- reaction chd* → cyclo[CH2CHCHCHCHCH]* + H* on Mo(110) precovered with 1.1 PhMe per nm², 1.75 nm² cell, chd: 1,3-cyclohexadiene: harmonic transition-state theory on r²SCAN+rVV10//rev-vdW-DF2 (remark: the same calculation in rev-vdW-DF2 missed its lab check on clean surfaces' barriers; may be too fast, as any rise to the separated fragments isn't counted) log10 of the forward rate constant in s⁻¹ (200 °C) 10.3, log10 of the forward rate constant in s⁻¹ (300 °C) 10.8, log10 of the forward rate constant in s⁻¹ (400 °C) 11.2
- zincite (zinc oxide), Re_{Zn} center, charge +3, spin 1, about C3v symmetry, nucleus: O with 1 Re at 1.86 Å and 3 Zn at 2.12 to 2.23 Å, 1.86 Å from the atom with the most spin, mean of 3 alike: HSE06 isotropic ¹⁷O hyperfine coupling a -2.75 MHz, axial ¹⁷O hyperfine coupling b (A∥ = a + 2b) -8.09 MHz, quadrupole coupling eQVzz/h of ¹⁷O 4.09 MHz, field-gradient asymmetry η 0.60, net spin on the atom (in its Voronoi cell) 0.089 electrons, net s spin on the atom (in its PAW sphere) 0.001 electrons
- reaction Cu(hfac)(cod)* → Cu(cod)* + hfac* on Al-terminated θ-CuAl2(001) precovered with 3.8 C2H5 per nm², 1.83 nm² cell, cod: 1,5-cyclooctadiene, hfac: hexafluoroacetylacetonate: harmonic transition-state theory on rev-vdW-DF2 (remark: this method missed its lab check on clean surfaces' barriers; the layer rearranges into a higher form than its reference, and a lower one may exist; an adsorbed state may be short-lived; it may split as it lands; may be too fast, as any rise to the separated fragments isn't counted) log10 of the forward rate constant in s⁻¹ (200 °C) 11.2, log10 of the forward rate constant in s⁻¹ (300 °C) 11.5, log10 of the forward rate constant in s⁻¹ (400 °C) 11.7
- amorphous indium gallium zinc oxide with an atomic ratio of In:Ga:Zn = 2:3:1, O atom (neighbours Ga at 1.90 Å (which has 4 O), Zn at 2.03 Å (4 O), In at 2.08 Å (4 O), In at 2.41 Å (5 O); 2.58 Å from the defect) at an O vacancy (charge +2; the missing O was bonded to 4 In; nearest metals In at 2.0 Å, In at 2.3 Å, In at 2.3 Å, In at 2.4 Å and Ga at 3.8 Å), broadened by 1 eV, energy scale aligned to the experimental peak of ZnO: r²SCAN with half a core hole (remark: such values missed their lab check; a learned potential made the glass; includes a lasting rearrangement of the glass) onset of the O K-edge absorption (where the cross-section reaches 0.25 Mb) 531.85 eV, centroid of the O K-edge absorption (over 528 to 548 eV) 538.49 eV, peak energy of the O K-edge absorption (1st of 2 peaks) 534.5 eV, peak energy of the O K-edge absorption (2nd of 2 peaks) 537.1 eV
- the gas-phase oxidative addition Rh(EtCp) + H2O → RhH(EtCp)(OH): PW6B95-D3(BJ)//ωB97X-D3(BJ) (remark: the same calculation in ωB97M-V missed its lab check on activation energies) activation enthalpy at 298 K (from separated reactants, singlet path) 27.4 kJ/mol
- single Au adatom at an A step (with a square microfacet) of Re(0001): transition-state theory on RPBE with r²SCAN+rVV10's prefactor (remark: the same calculation in r2SCAN+rVV10 missed its lab check on barriers; only a scale, as the barrier is under 3 kT) rate per path of hopping on the terrace (400 °C) 8.3e+10 s⁻¹
- p(2×2) buckled-dimer reconstruction of clean Si(100), band of the rock of CH3 bonded to N (mixed with the antisymmetric N-C stretch of CH3 bonded to N; the 3rd highest in wavenumber of 3 such; 2 modes per cell) at the reacting site after the step HfCp(NMe2)3 → Hf(C5H5)(NMe2)2* + NMe2*, lateral cell size 1.2 nm²: PBEsol (remark: not checked against measurements; the product may have lower forms; rough, from few k-points) infrared intensity (per cell, summed over both in-plane directions) 8.0 km/mol
- hafnon (hafnium silicate), Co_{Hf} center, charge 0, spin 5/2, about Cs symmetry, nucleus: O with 1 Si at 1.66 Å and 1 Hf at 2.15 Å, 2.78 Å from the atom with the most spin: PBEsol on HSE06 geometries isotropic ¹⁷O hyperfine coupling a -3.86 MHz, axial ¹⁷O hyperfine coupling b (A∥ = a + 2b) -12.7 MHz, quadrupole coupling eQVzz/h of ¹⁷O -5.38 MHz, net spin on the atom (in its Voronoi cell) 0.409 electrons
- aqueous [Hf(C5H9NO2)(OH)4(H2O)], octahedral, singlet, ligand bound by 1 carboxyl O, protonated at amine N; ligand, in any protonation state: L-prolinate: B3LYP-D4/C-PCM with no outer waters highest harmonic wavenumber 3857 cm-1
- Si₂H₆* dissociation into SiH₃SiH₂* and H* on the Si-terminated (112) surface of tetragonal WSi₂ with 12.9 preadsorbed O atoms per nm², simulation cell of 1.24 nm² in the surface plane: RPBE//rev-vdW-DF2 (remark: not checked against measurements; the surface itself rearranges; may include a further rebuilding of the surface) reaction energy (each species adsorbed separately) -0.12 eV
- the gas-phase abstraction B(CH3)3 + NH2 → B(CH2)(CH3)2 + NH3: transition-state theory with Eckart tunneling on PW6B95-D3(BJ)//ωB97X-D3(BJ) log10 of the rate constant in cm³ molecule⁻¹ s⁻¹ (100 °C, high-pressure limit) -14.7, log10 of the rate constant in cm³ molecule⁻¹ s⁻¹ (200 °C, high-pressure limit) -14.3, log10 of the rate constant in cm³ molecule⁻¹ s⁻¹ (300 °C, high-pressure limit) -14.0, log10 of the rate constant in cm³ molecule⁻¹ s⁻¹ (400 °C, high-pressure limit) -13.8
- clean c(4×4)β surface of AlAs(001), reaction PH2C(CH3)3(g) → PHC(CH3)3* + H* (dissociative adsorption) at the two atoms of one dimer (bare As and bare As), centrally placed dimer of its block, 1.28 nm² slab cell: HSE06-D3(BJ)//r²SCAN+rVV10 (remark: r2SCAN+rVV10 missed its lab check on barriers; other bonds change too) reverse barrier 0.61 eV